Calculations on N on O's site next to Ti on Hf's site in HfO2 (Pca21) (charge 0, spin 1/2, on the O site with 3 Hf at a mean 2.10 Å, about C1 symmetry, nucleus: Ti with 1 N at 1.94 Å and 6 O at 2.03 to 2.28 Å, part of the defect, 1.94 Å from the atom with the most spin) with PBEsol on HSE06 geometries (remark: this charge is never the stable one; the electron may be partly the host's own) yield a net spin within the atom's Voronoi cell of -0.008 electrons.